First-principles data

## wet-chemical scission of the titanium silicate model compound Ti(OH)3–OSi(OH)3 at its Ti–O linkage by HF combined with H3O⁺ in aqueous medium, 3 further explicit waters, etchant at 1 mol/L, its parts already together, a path on which the metal first binds the new group
PBE0-D3(BJ)/SMD//B3LYP-D4 results
remark: this method missed its lab check; includes the metal's uptake of water; the metal may hold too few waters; forms with a further bridge, which can be much lower, were left out
free energy of the pre-reaction complex with respect to the isolated reactants at 25 °C: -13.6 kJ/mol
free energy of intermediate 1 (bond not yet cleaved, new ligand other than water bound to the metal) at 25 °C with respect to the separated reactants: -52.2 kJ/mol
G(INT2) − G(separated reactants) at 25 °C (bond intact, new non-aqua ligand on the metal): -24.9 kJ/mol
Gibbs free energy of TS3 (Ti-O bond cleavage) relative to the separated reactants at 25 °C: -16.4 kJ/mol

## Ti-substituted Pca2₁ Hf0.5Zr0.5O2, 12.5% of cation sites, (111) film at 0% biaxial strain, one quasi-random Hf14Zr14Ti4O64 cell, uniform polarization reversal with the polar and spacer layers swapping roles
DFT-LDA results
remark: not checked against measurements
energy of the switched state relative to the initial state, with the dopant sites unchanged: 0.6 meV per formula unit
P_s along c (ΔP/2): 58.0 μC/cm²

## hexagonal Ta5N6 (space group No. 193), Au substituting for Ta (AuTa), the lowest of the inequivalent sites
optB86b-vdW on r2SCAN geometries results
remark: not checked against measurements
heat of solution of gold (references: bulk Au and bulk Ta): 5.59 eV

## zinc-blende ZnS (space group No. 216), P substituting for Zn (PZn)
HSE06 hybrid DFT results
photoluminescence linewidth at 300 K for recombination of a valence-band hole with the defect in charge state 0: 0.55 eV

## gaseous GaMe(nPr), name: methyl(propyl)gallium
binary-encounter-Bethe (BEB) theory on G0W0 levels//ωB97X-D3(BJ) results
remark: not checked against measurements
σ_ion (total, electron impact, 8 eV): 0.184 Å²
σ_ion (total, electron impact, 10 eV): 0.610 Å²
σ_ion (total, electron impact, 12 eV): 1.19 Å²
σ_ion (total, electron impact, 15 eV): 2.92 Å²
σ_ion (total, electron impact, 20 eV): 6.55 Å²
σ_ion (total, electron impact, 30 eV): 11.5 Å²

## bare (0001)-oriented cobalt surface, Si atom (bonded to 3 H and N, and to 2 Co of the surface) of intact adsorbed trisilylamine, coverage 1.19 per nm²
PBEsol ΔSCF on r2SCAN+rVV10 geometries results
remark: not checked against measurements; at best metastable, as a reacted form is lower
ΔBE(Si 2p3/2) vs. Si bonded to 3 H and N in SiH3(NSi2H6)(g) (adsorbate-free surface work function added): -1.59 eV

## amorphous Al2O3/amorphous SiO2 heterostructure, Al atom (bonded to 1 H at 1.56 Å and 3 O at 1.72 to 1.83 Å; bonded to the added H; 0.5 Å into the amorphous SiO2 from the interface) at interstitial H (charge -1; 1.4 Å into the amorphous SiO2 from the interface) in a stack
HSE06 ΔSCF results
remark: atoms' shifts narrowly missed their lab check; one small model of the interface; the frozen core made Al's shifts 12% off in test molecules; not converged with the cell's size
ΔE_B(Al 2p) relative to the same atom in the defect-free system: -1.63 eV

## hexagonal niobium mononitride (space group No. 187), C at an interstitial site (C_i), most stable site, C takes a site of N and pushes that atom out, C next to 1 N, host N displaced off the lattice sites, C taken from diamond
r2SCAN+rVV10 on rescaled r2SCAN geometries results
remark: not checked against measurements
solution energy without ZPE correction: 5.23 eV

## isolated gold adatom on the (110) surface of molybdenum subjected to 1.5% tensile biaxial strain
DFT (PBEsol) results
remark: the same calculation in r2SCAN+rVV10 missed its lab check on metal adatoms
adatom adsorption energy, E_ads = E(slab+atom) − E(slab) − E(atom): -4.098 eV

## reaction Ti(N(CH3)2)3(Cp)* → Ti(cyclo[CCHCHCHCH])(N(CH3)2)3* + H* on Si-terminated C54-TiSi2(111) precovered with 8.8 Si per nm², 1.82 nm² cell
rev-vdW-DF2 results
remark: this method missed its lab check on clean surfaces' barriers; the search may have missed a lower arrangement of the layer; the barrier may be too low, as DFT didn't follow the whole path
forward barrier E_a,fwd, referenced to the adsorbed reactant: 1.13 eV
E_TS − E(gas-phase reactant): -0.35 eV

## Cu2O(111) (clean surface), Cl atom (bonded to Cu of the surface) of reacted SiH2Cl2 (split into ClH2Si (on Cu and O) and Cl (on Cu)), coverage 0.81 per nm²
r2SCAN ΔSCF on r2SCAN+rVV10 geometries results
remark: not checked against measurements; another termination may be more stable; the surface is metastable, as it has a lower form; includes a rearrangement of the slab; other products may be lower
Cl 2p3/2 XPS chemical shift referenced to the Cl atom bonded to Si in the free SiH2Cl2 molecule: -3.10 eV
Cl 2p3/2 BE shift, initial-state part (reference: Cl bonded to Si in gas-phase SiH2Cl2): -0.67 eV
final-state term of ΔBE(Cl 2p3/2) vs. gas-phase SiH2Cl2 (reference Cl bonded to Si): -2.43 eV

## CH3O adlayer on the Co/Si-terminated CoSi2(110) surface, 1.21 nm² cell
rev-vdW-DF2 results
remark: not checked against measurements
coverage-dependent average formation energy per adsorbate, θ = 0.8 nm⁻², relative to CH4, H2O and H2 in the gas phase: -0.17 eV
coverage-dependent average formation energy per adsorbate, θ = 3.3 nm⁻², relative to CH4, H2O and H2 in the gas phase: -0.08 eV
coverage-dependent average formation energy per adsorbate, θ = 4.9 nm⁻², relative to CH4, H2O and H2 in the gas phase: 0.07 eV
coverage-dependent average formation energy per adsorbate, θ = 6.6 nm⁻², relative to CH4, H2O and H2 in the gas phase: 0.15 eV
coverage-dependent average formation energy per adsorbate, θ = 8.2 nm⁻², relative to CH4, H2O and H2 in the gas phase: 0.30 eV
coverage-dependent average formation energy per adsorbate, θ = 9.9 nm⁻², relative to CH4, H2O and H2 in the gas phase: 0.53 eV

## amorphous Al2O3 with 7.2 OH groups/nm², N atom (in NH; bonded to H, and to O of the surface; accepting an H bond from O) of reacted atomic N (turned into NH (with H from the slab, on O)), coverage 0.90 per nm²
r2SCAN on r2SCAN+rVV10 geometries results
remark: one small patch, and a learned potential made the glass; the surface is metastable, as it has a lower form; other products may be lower
ground-state q_Bader(N): -0.36 e
ground-state local spin moment of N: 0.49 Bohr magnetons

## amorphous Ga-Zn oxide (Ga:Zn = 2:1), Ga atom (bonded to 5 O at 1.85 to 1.98 Å), defect-free, quenched sample 5
r2SCAN meta-GGA results
remark: such values missed their lab check; a learned potential made the glass
⁷¹Ga quadrupole coupling constant (C_Q): 28.4 MHz
electric field gradient asymmetry parameter: 0.37

## a-InGaZnO (In:Ga:Zn = 3:2:1), In atom (bonded to 5 O; to 6 O without the defect; 2.57 Å from the defect) at an O vacancy holding one H (charge +1; as H on metal; the missing O was bonded to 2 In and 2 Ga; nearest metals Ga at 1.8 Å, Ga at 2.1 Å, In at 2.5 Å, In at 2.6 Å and In at 3.6 Å)
HSE06 on r2SCAN geometries results
remark: such values missed their lab check, which had only other elements; a learned potential made the glass
indium-115 quadrupolar coupling C_Q: 370 MHz

## amorphous Hf0.5Zr0.5O2 on amorphous SiO2, Hf atom (bonded to 1 H at 1.80 Å and 5 O at 2.04 to 2.27 Å; bonded to the added H; 1.0 Å into the amorphous Hf0.5Zr0.5O2 from the interface) at interstitial H (charge -1; 0.5 Å into the amorphous SiO2 from the interface) in a stack
r2SCAN ΔSCF on HSE06 geometries results
remark: atoms' shifts narrowly missed their lab check; one small model of the interface; includes a wider rearrangement of the stack; the frozen core made Hf's shifts 21% too large in test molecules
Hf 4f chemical shift from the average binding energy in the bulk-like region of the amorphous Hf0.5Zr0.5O2 in the absence of the defect: -0.25 eV